{"compound": "H-covered Si(001)-2×1", "system": "band of the Si-H stretch of SiH2 bonded to two Si (the lower in wavenumber of 2 such; one mode per cell) at the reacting site before the step H* + H* → H2(g) (with one atom from each of two neighbouring top atoms that aren't dimerised (SiH-H and GeH-H); each site atom also has an outer H), 2.4 nm² cell", "method": "r2SCAN+rVV10", "harm. freq. [cm^-1]": 2162, "anharmonic frequency (Morse estimate) [cm^-1]": 2085, "harmonic wavenumber with deuterium substituted for hydrogen [cm^-1]": 1550}
{"compound": "α-cristobalite SiO₂(101) with a single-silanol density of 4.9 nm⁻²", "system": "band of the bend of OH bonded to Ru and Si (one mode per cell) at the reacting site after the step O-H* + Ru(EtCp)(dmpd) → O-Ru(EtCp)* + Hdmpd (dmpd = 2,4-dimethylpentadienyl), 1.6 nm² per periodic cell", "method": "GGA-PBEsol", "remark": "such values missed their lab check in r2SCAN+rVV10; the product may have lower forms", "harm. freq. [cm^-1]": 930}